K2 Se4 Si1 Zn1 (space group I-42m, No. 121) by r2SCAN+rVV10 => surface energy weighted by Wulff facet area fractions 0.40 J m-2, fractional area of the dominant set of symmetry-equivalent faces on the Wulff polyhedron 44 %, flatness of the Wulff polyhedron 1, degree of elongation of the equilibrium particle shape 1.61, sphericity Ψ of the equilibrium particle shape 0.92, formation energy of a 5-nanometer particle -0.966 eV per atom
Ca2 Ce1 Li1 S3 Se1 (space group Pnma, No. 62) by r2SCAN meta-GGA => surface energy weighted by Wulff facet area fractions 0.46 J m-2, fractional area of the dominant set of symmetry-equivalent faces on the Wulff polyhedron 67 %, flatness of the Wulff polyhedron 1.02, degree of elongation of the equilibrium particle shape 1.03, sphericity Ψ of the equilibrium particle shape 0.81, formation energy of a 5-nanometer particle -2.109 eV per atom
Li14 Mn1 N5 (space group Cmmm, No. 65) by r2SCAN meta-GGA => surface energy weighted by Wulff facet area fractions 0.65 J m-2, fractional area of the dominant set of symmetry-equivalent faces on the Wulff polyhedron 46 %, flatness of the Wulff polyhedron 1.06, degree of elongation of the equilibrium particle shape 2.19, formation energy of a 5-nanometer particle -0.376 eV per atom
Li5 Nb8 O16 (space group P-3m1, No. 164) by r2SCAN meta-GGA => surface energy weighted by Wulff facet area fractions 0.56 J m-2, fractional area of the dominant set of symmetry-equivalent faces on the Wulff polyhedron 68 %, flatness of the Wulff polyhedron 5.22, degree of elongation of the equilibrium particle shape 1, sphericity Ψ of the equilibrium particle shape 0.61, formation energy of a 5-nanometer particle -2.500 eV per atom
Hf3Cd2B4 (space group P-3m1) by r2SCAN meta-GGA => surface energy weighted by Wulff facet area fractions 1.60 J m-2, fractional area of the dominant set of symmetry-equivalent faces on the Wulff polyhedron 47 %, flatness of the Wulff polyhedron 2.14, degree of elongation of the equilibrium particle shape 1, sphericity Ψ of the equilibrium particle shape 0.84, formation energy of a 5-nanometer particle -0.528 eV per atom
Nb3Mo3TlIn2B6 (space group Immm) by r2SCAN+rVV10 => surface energy weighted by Wulff facet area fractions 0.68 J m-2, fractional area of the dominant set of symmetry-equivalent faces on the Wulff polyhedron 80 %, flatness of the Wulff polyhedron 7.41, degree of elongation of the equilibrium particle shape 1.15, sphericity Ψ of the equilibrium particle shape 0.50, formation energy of a 5-nanometer particle -0.387 eV per atom
Ra4TiO6 (space group I4/mmm) by r2SCAN meta-GGA => surface energy weighted by Wulff facet area fractions 0.46 J m-2, fractional area of the dominant set of symmetry-equivalent faces on the Wulff polyhedron 48 %, flatness of the Wulff polyhedron 1.76, degree of elongation of the equilibrium particle shape 1, sphericity Ψ of the equilibrium particle shape 0.81, formation energy of a 5-nanometer particle -2.830 eV per atom
CoPt2 (space group R-3m) by r2SCAN meta-GGA => surface energy weighted by Wulff facet area fractions 1.49 J m-2, fractional area of the dominant set of symmetry-equivalent faces on the Wulff polyhedron 44 %, flatness of the Wulff polyhedron 1.93, degree of elongation of the equilibrium particle shape 1, sphericity Ψ of the equilibrium particle shape 0.85, formation energy of a 5-nanometer particle 0.088 eV per atom
Bi2 O9 Si3 (space group P6₃/m, No. 176) by r2SCAN meta-GGA (remark: with most of the surface rearranged) => surface energy weighted by Wulff facet area fractions 0.65 J m-2, fractional area of the dominant set of symmetry-equivalent faces on the Wulff polyhedron 72 %, flatness of the Wulff polyhedron 1.58, degree of elongation of the equilibrium particle shape 1, sphericity Ψ of the equilibrium particle shape 0.89, formation energy of a 5-nanometer particle -2.371 eV per atom
La5 Ni2 Si3 (space group P2₁/m, No. 11) by r2SCAN meta-GGA => surface energy weighted by Wulff facet area fractions 0.88 J m-2, fractional area of the dominant set of symmetry-equivalent faces on the Wulff polyhedron 19 %, flatness of the Wulff polyhedron 1.03, degree of elongation of the equilibrium particle shape 1.26, sphericity Ψ of the equilibrium particle shape 0.94, formation energy of a 5-nanometer particle -0.484 eV per atom
Ge1 Hf2 Sc2 Se8 (space group C2/m, No. 12) by r2SCAN meta-GGA => surface energy weighted by Wulff facet area fractions 0.22 J m-2, fractional area of the dominant set of symmetry-equivalent faces on the Wulff polyhedron 67 %, flatness of the Wulff polyhedron 4.39, degree of elongation of the equilibrium particle shape 1.02, sphericity Ψ of the equilibrium particle shape 0.64, formation energy of a 5-nanometer particle -1.409 eV per atom
orthorhombic K₂SO₄ by DFT (PBEsol) => surface energy weighted by Wulff facet area fractions 0.29 J m-2, fractional area of the dominant set of symmetry-equivalent faces on the Wulff polyhedron 24 %, flatness of the Wulff polyhedron 1.12, degree of elongation of the equilibrium particle shape 1.01, sphericity Ψ of the equilibrium particle shape 0.94, formation energy of a 5-nanometer particle -1.927 eV per atom
ZrOSe (space group P213) by r2SCAN+rVV10 => surface energy weighted by Wulff facet area fractions 0.96 J m-2, fractional area of the dominant set of symmetry-equivalent faces on the Wulff polyhedron 51 %, flatness of the Wulff polyhedron 1, degree of elongation of the equilibrium particle shape 1, sphericity Ψ of the equilibrium particle shape 0.94, formation energy of a 5-nanometer particle -2.544 eV per atom
La₃Sc₂Ga₃O₁₂ garnet by r2SCAN meta-GGA => surface energy weighted by Wulff facet area fractions 1.44 J m-2, flatness of the Wulff polyhedron 1, degree of elongation of the equilibrium particle shape 1, sphericity Ψ of the equilibrium particle shape 0.95, formation energy of a 5-nanometer particle -3.074 eV per atom
Bi6Hf9Te16 (space group P-1) by r2SCAN+rVV10 => surface energy weighted by Wulff facet area fractions 0.31 J m-2, fractional area of the dominant set of symmetry-equivalent faces on the Wulff polyhedron 58 %, flatness of the Wulff polyhedron 3.04, degree of elongation of the equilibrium particle shape 1.03, sphericity Ψ of the equilibrium particle shape 0.72, formation energy of a 5-nanometer particle -0.636 eV per atom
sodalite-type Ca₄Al₆O₁₃ by r2SCAN meta-GGA (remark: with most of the surface rearranged) => surface energy weighted by Wulff facet area fractions 1.47 J m-2, flatness of the Wulff polyhedron 1, degree of elongation of the equilibrium particle shape 1, sphericity Ψ of the equilibrium particle shape 0.97, formation energy of a 5-nanometer particle -3.114 eV per atom